Within r2SCAN+U+rVV10, CrSr2O3Br [P4/nmm, no. 129] is found to have a Cr-site Vzz of 6.10 ×10²¹ V/m², an EFG asymmetry parameter η at the Cr site of 0.00, a magnitude of the Cr quadrupole coupling constant of 22.1 MHz, a maximum chromium nuclear quadrupole resonance (NQR) frequency of 11.1 MHz, a Br-site Vzz of 4.39 ×10²¹ V/m² and an EFG asymmetry parameter η at the Br site of 0.00.
Within r2SCAN+rVV10, Sr(H2SO4)(HSO4)2 [P-1] is found to have a Sr-site Vzz of 3.12 ×10²¹ V/m², an EFG asymmetry parameter η at the Sr site of 0.39, a magnitude of the Sr quadrupole coupling constant of 23.0 MHz and a maximum strontium nuclear quadrupole resonance (NQR) frequency of 3.79 MHz.
Within DFT-r2SCAN, Na2MnZr2S6 [C2/m] is found to have a Na-site Vzz of -0.31 ×10²¹ V/m², an EFG asymmetry parameter η at the Na site of 0.01, a magnitude of the Na quadrupole coupling constant of 0.772 MHz, a maximum sodium nuclear quadrupole resonance (NQR) frequency of 0.386 MHz, a Mn-site Vzz of -1.48 ×10²¹ V/m² and an EFG asymmetry parameter η at the Mn site of 0.68.
K3NaCd2F9 [P-3m1] was studied in DFT-r2SCAN, where its Na-site Vzz equals -0.25 ×10²¹ V/m², its EFG asymmetry parameter η at the Na site equals 0.00, its magnitude of the Na quadrupole coupling constant equals 0.630 MHz, its maximum sodium nuclear quadrupole resonance (NQR) frequency equals 0.315 MHz, its Cd-site Vzz equals 0.63 ×10²¹ V/m² and its EFG asymmetry parameter η at the Cd site equals 0.00.
intermetallic Cu2AgAl2 [P4/mbm, no. 127] was studied in DFT-r2SCAN, where its Cu-site Vzz equals -0.72 ×10²¹ V/m², its EFG asymmetry parameter η at the Cu site equals 0.85, its magnitude of the Cu quadrupole coupling constant equals 3.86 MHz, its maximum copper nuclear quadrupole resonance (NQR) frequency equals 2.15 MHz, its Ag-site Vzz equals 2.73 ×10²¹ V/m² and its EFG asymmetry parameter η at the Ag site equals 0.00.
Within r2SCAN+rVV10, the platinum rhodium oxide Pt2RhO6 [C2/m, no. 12] is found to have a Rh-site Vzz of 10.4 ×10²¹ V/m² and an EFG asymmetry parameter η at the Rh site of 0.62.
Within DFT-r2SCAN, the cesium thallium fluoride Cs2TlF6 [Fm-3m, no. 225] is found to have a Cs-site Vzz of 0.00 ×10²¹ V/m², a Tl-site Vzz of 0.00 ×10²¹ V/m², a F-site Vzz of 17.5 ×10²¹ V/m² and an EFG asymmetry parameter η at the F site of 0.00.
the nickel indium titanium oxide NiIn2TiO6 [R3, no. 146] was studied in r2SCAN+U, where its Ni-site Vzz equals 0.172 ×10²¹ V/m², its EFG asymmetry parameter η at the Ni site equals 0.00, its magnitude of the Ni quadrupole coupling constant equals 0.672 MHz, its maximum nickel nuclear quadrupole resonance (NQR) frequency equals 0.336 MHz, its Ti-site Vzz equals 1.48 ×10²¹ V/m² and its EFG asymmetry parameter η at the Ti site equals 0.00.
C8H8N2Se [P21/c, no. 14] was studied in r2SCAN+rVV10, where its Se-site Vzz equals 54.9 ×10²¹ V/m² and its EFG asymmetry parameter η at the Se site equals 0.47.
Ge19P4Br4 [P-43n] was studied in DFT-r2SCAN, where its P-site Vzz equals -0.029 ×10²¹ V/m² and its EFG asymmetry parameter η at the P site equals 0.00.
Within r2SCAN+rVV10, SnN2H4F2 [C2/m, no. 12] is found to have a Sn-site Vzz of 14.2 ×10²¹ V/m², an EFG asymmetry parameter η at the Sn site of 0.22, a N-site Vzz of 2.68 ×10²¹ V/m², an EFG asymmetry parameter η at the N site of 0.84, a magnitude of the N quadrupole coupling constant of 1.32 MHz and a maximum nitrogen nuclear quadrupole resonance (NQR) frequency of 1.27 MHz.
Within r2SCAN+rVV10, In2Li2Te3Se [C2, no. 5] is found to have a Li-site Vzz of -0.058 ×10²¹ V/m², an EFG asymmetry parameter η at the Li site of 0.44, a magnitude of the Li quadrupole coupling constant of 0.056 MHz, a maximum lithium nuclear quadrupole resonance (NQR) frequency of 0.029 MHz, an In-site Vzz of -1.15 ×10²¹ V/m² and an EFG asymmetry parameter η at the In site of 0.32.
intermetallic GdPdAl [Pnma, no. 62] was studied in DFT-r2SCAN, where its Gd-site Vzz equals 10.8 ×10²¹ V/m², its EFG asymmetry parameter η at the Gd site equals 0.03, its magnitude of the Gd quadrupole coupling constant equals 331 MHz, its maximum gadolinium nuclear quadrupole resonance (NQR) frequency equals 165 MHz, its Pd-site Vzz equals 14.4 ×10²¹ V/m² and its EFG asymmetry parameter η at the Pd site equals 0.27.
C6H6N2O2S [P21/c, no. 14] was studied in r2SCAN+rVV10, where its S-site Vzz equals -21.8 ×10²¹ V/m², its EFG asymmetry parameter η at the S site equals 0.88, its magnitude of the S quadrupole coupling constant equals 36.5 MHz and its maximum sulfur nuclear quadrupole resonance (NQR) frequency equals 20.5 MHz.
intermetallic YAgSn [P63mc, no. 186] was studied in DFT-r2SCAN, where its Y-site Vzz equals -1.65 ×10²¹ V/m², its EFG asymmetry parameter η at the Y site equals 0.00, its Ag-site Vzz equals 1.81 ×10²¹ V/m², its EFG asymmetry parameter η at the Ag site equals 0.00, its Sn-site Vzz equals 6.01 ×10²¹ V/m² and its EFG asymmetry parameter η at the Sn site equals 0.00.
the zirconium tantalum carbide Zr3TaC4 [Cmmm, no. 65] was studied in DFT-r2SCAN, where its Ta-site Vzz equals -5.09 ×10²¹ V/m², its EFG asymmetry parameter η at the Ta site equals 0.93, its magnitude of the Ta quadrupole coupling constant equals 390 MHz and its maximum tantalum nuclear quadrupole resonance (NQR) frequency equals 75.8 MHz.
Ti3WIr2 [P4/mmm] was studied in DFT-r2SCAN, where its W-site Vzz equals 28.1 ×10²¹ V/m² and its EFG asymmetry parameter η at the W site equals 0.00.
Pr4O8PCl [Pmn21, no. 31] was studied in DFT-r2SCAN, where its P-site Vzz equals 0.98 ×10²¹ V/m², its EFG asymmetry parameter η at the P site equals 0.58, its Cl-site Vzz equals -4.39 ×10²¹ V/m², its EFG asymmetry parameter η at the Cl site equals 0.73, its magnitude of the Cl quadrupole coupling constant equals 8.67 MHz and its maximum chlorine nuclear quadrupole resonance (NQR) frequency equals 4.70 MHz.
intermetallic CaYRhAg [P4mm, no. 99] was studied in DFT-r2SCAN, where its Rh-site Vzz equals 0.72 ×10²¹ V/m² and its EFG asymmetry parameter η at the Rh site equals 0.00.
intermetallic La2SnBi4 [I4/mmm, no. 139] was studied in r2SCAN+rVV10, where its Bi-site Vzz equals 82.6 ×10²¹ V/m², its EFG asymmetry parameter η at the Bi site equals 0.67, its magnitude of the Bi quadrupole coupling constant equals 843 MHz and its maximum bismuth nuclear quadrupole resonance (NQR) frequency equals 135 MHz.
Within DFT-r2SCAN, Hf3Pt12Zn [P4/mmm] is found to have a Zn-site Vzz of 0.47 ×10²¹ V/m², an EFG asymmetry parameter η at the Zn site of 0.00, a magnitude of the Zn quadrupole coupling constant of 1.40 MHz and a maximum zinc nuclear quadrupole resonance (NQR) frequency of 0.420 MHz.
Within r2SCAN+U, Ra2PuO10P2 [C2/m, no. 12] is found to have a Ra-site Vzz of 14.4 ×10²¹ V/m², an EFG asymmetry parameter η at the Ra site of 0.23, a P-site Vzz of -2.59 ×10²¹ V/m² and an EFG asymmetry parameter η at the P site of 0.85.
Within DFT-r2SCAN, intermetallic PrPtSn [Pnma, no. 62] is found to have a Sn-site Vzz of 8.93 ×10²¹ V/m² and an EFG asymmetry parameter η at the Sn site of 0.13.
Within r2SCAN+rVV10, Ba4MnAs4 [P42/nmc] is found to have a Ba-site Vzz of 5.22 ×10²¹ V/m², an EFG asymmetry parameter η at the Ba site of 0.16, a magnitude of the Ba quadrupole coupling constant of 29.8 MHz, a maximum barium nuclear quadrupole resonance (NQR) frequency of 15.0 MHz, a Mn-site Vzz of 1.43 ×10²¹ V/m² and an EFG asymmetry parameter η at the Mn site of 0.00.
Within r2SCAN+U, Li3Cr2VO6 [C2/m] is found to have a Cr-site Vzz of -0.80 ×10²¹ V/m², an EFG asymmetry parameter η at the Cr site of 0.67, a magnitude of the Cr quadrupole coupling constant of 2.89 MHz, a maximum chromium nuclear quadrupole resonance (NQR) frequency of 1.55 MHz, a V-site Vzz of 6.84 ×10²¹ V/m² and an EFG asymmetry parameter η at the V site of 0.94.
Within DFT-r2SCAN, the barium rhodium tin arsenide Ba2Rh6SnAs [R-3, no. 148] is found to have a Ba-site Vzz of -14.7 ×10²¹ V/m², an EFG asymmetry parameter η at the Ba site of 0.00, a magnitude of the Ba quadrupole coupling constant of 83.9 MHz, a maximum barium nuclear quadrupole resonance (NQR) frequency of 41.9 MHz, a Rh-site Vzz of -2.19 ×10²¹ V/m² and an EFG asymmetry parameter η at the Rh site of 0.87.
Y3Pd2Sn4 [C2/m] was studied in DFT-r2SCAN, where its Pd-site Vzz equals 2.49 ×10²¹ V/m², its EFG asymmetry parameter η at the Pd site equals 0.95, its magnitude of the Pd quadrupole coupling constant equals 39.8 MHz and its maximum palladium nuclear quadrupole resonance (NQR) frequency equals 10.6 MHz.
Within r2SCAN+rVV10, BaLa3Se4 [P63/mmc] is found to have a Ba-site Vzz of -7.30 ×10²¹ V/m², an EFG asymmetry parameter η at the Ba site of 0.00, a magnitude of the Ba quadrupole coupling constant of 41.7 MHz and a maximum barium nuclear quadrupole resonance (NQR) frequency of 20.8 MHz.
Within DFT-r2SCAN, intermetallic LaFeNi2 [P63/mmc, no. 194] is found to have a Ni-site Vzz of 5.34 ×10²¹ V/m², an EFG asymmetry parameter η at the Ni site of 0.00, a magnitude of the Ni quadrupole coupling constant of 20.9 MHz and a maximum nickel nuclear quadrupole resonance (NQR) frequency of 10.5 MHz.
Within DFT-r2SCAN, skutterudite Os4LaP12 is found to have a La-site Vzz of 0.00 ×10²¹ V/m², a P-site Vzz of -5.75 ×10²¹ V/m² and an EFG asymmetry parameter η at the P site of 0.56.
Within DFT-r2SCAN, the titanium platinum phosphide TiPtP [Pnma, no. 62] is found to have a Ti-site Vzz of -3.36 ×10²¹ V/m², an EFG asymmetry parameter η at the Ti site of 0.65, a magnitude of the Ti quadrupole coupling constant of 20.1 MHz, a maximum titanium nuclear quadrupole resonance (NQR) frequency of 4.11 MHz, a P-site Vzz of -3.16 ×10²¹ V/m² and an EFG asymmetry parameter η at the P site of 0.90.
Y6CN2S3 [C2/m, no. 12] was studied in DFT-r2SCAN, where its C-site Vzz equals 0.25 ×10²¹ V/m², its EFG asymmetry parameter η at the C site equals 0.00, its N-site Vzz equals 0.22 ×10²¹ V/m², its EFG asymmetry parameter η at the N site equals 0.04, its magnitude of the N quadrupole coupling constant equals 0.110 MHz and its maximum nitrogen nuclear quadrupole resonance (NQR) frequency equals 0.083 MHz.